DFT results

- Pb6S5Se [P-3m1], +1.5% biaxial strain in the (0001) plane: r2SCAN meta-GGA average electron effective mass 0.18 m_e
- AlGaN₂ [P3m1, #156], +1.5% axial strain along [0001] at fixed cross-section: GGA-PBE average electron effective mass 0.23 m_e
- GaBa₃PO₇ [P6₃mc, #186]: GGA-PBEsol average electron effective mass 0.49 m_e
- MoWTe₄, atomically thin sheet, under an in-plane biaxial strain of -0.8%: GLLB-SC average electron effective mass 0.40 m_e
- tetragonal LaOBiS₂: r²SCAN+rVV10 average electron effective mass 0.24 m_e
- ZrSiO4 [C2]: GGA-PBE average electron effective mass 0.68 m_e
- ZnCa₂O₂Cl₂ [I4/mmm, #139], at 15 GPa: r2SCAN meta-GGA average electron effective mass 0.52 m_e
- Ge₄SSeTe₂, atomically thin sheet: GGA-PBE (remark: doubtful) average electron effective mass 0.36 m_e
- sodium hexachlorostannate (Na₂SnCl₆) [Fm3̄m, #225]: GGA-PBEsol average electron effective mass 0.41 m_e
- Ti4N4SO [Cm], +2.25% shear strain between [001] and [010]: GGA-PBE average electron effective mass 1.03 m_e
- Al₄GaAs₄P [R3m, #160]: revPBE+D3(BJ) average electron effective mass 0.15 m_e
- MoWS₂Se₂ [Pm, #6], ε_biax = +3% in the (001) plane, all other strains zero: PBE+D3(BJ) average electron effective mass 0.44 m_e
- ZnCdMgTe₃ [P3m1, #156]: WC average electron effective mass 0.10 m_e
- W4S5Se3 [P3m1], -3% biaxial strain in the (0001) plane: GFN1-xTB (tight binding) average electron effective mass 0.63 m_e
- TiPbSr₂O₆ [P4mm, #99]: DFT-LDA average electron effective mass 0.33 m_e
- NbS₂Cl₂, atomically thin sheet: GGA-PBEsol average electron effective mass 1.14 m_e
- GaTlZnO₄ [R3m, #160], at 3 GPa: GGA-PBEsol average electron effective mass 0.13 m_e
- SnSi2Ge3 [Imm2]: RPBE (remark: doubtful: the gap is so narrow that the bands may be inverted) average electron effective mass 0.13 m_e
- AlGa₄InAs₆ [R3, #146]: r²SCAN+D4 average electron effective mass 0.07 m_e
- Pb₂SbNbO₆ [Pmm2, #25]: r2SCAN meta-GGA average electron effective mass 0.50 m_e
- MgCuNaTe₂ [P4̄m2, #115]: SCAN average electron effective mass 0.15 m_e
- Cu2O [Pn-3m], +2.4% biaxial strain in the (001) plane: GGA-PBEsol average electron effective mass 0.93 m_e; vs observed: unstrained Cu2O (Pn-3m): electron mass = 0.99 m_e
- Zr₂N₂O [P1, #1], -4.5% axial strain along [001] at fixed cross-section: GGA-PBEsol average electron effective mass 0.82 m_e
- SnSi₅C₆ [P3m1, #156], (0001) in-plane biaxial strain of +1.2%: GGA-PBE average electron effective mass 0.42 m_e
- In2GaAlO6 [Cm], +0.8% uniaxial strain along [010]: GGA-PBE average electron effective mass 0.22 m_e
- h-boron nitride, ε_biax = +2.4% in the (0001) plane, all other strains zero: vdW-DF-cx average electron effective mass 0.43 m_e
- HfSi2O6 [C222], +2% uniaxial strain along [010]: rSCAN average electron effective mass 0.58 m_e
- Ge2PBr, sheet, -2% biaxial strain in its plane: r2SCAN meta-GGA (remark: doubtful) average electron effective mass 0.44 m_e
- PZT 50/50 (Pb₂ZrTiO₆) [P4/mmm, #123]: PBE+U (remark: doubtful) average electron effective mass 0.87 m_e
- AlGa₂PAs₂ [P3m1, #156], (112̄0) in-plane biaxial strain of +1.5%: GGA-PBEsol average electron effective mass 0.06 m_e
- Al₂InAs₂Sb [Imm2, #44], -3% axial strain along [001] at fixed cross-section: r2SCAN meta-GGA average electron effective mass 0.12 m_e
- scandium tantalate (ScTaO₄) [P4̄m2, #115]: GGA-PBE (remark: doubtful) average electron effective mass 0.68 m_e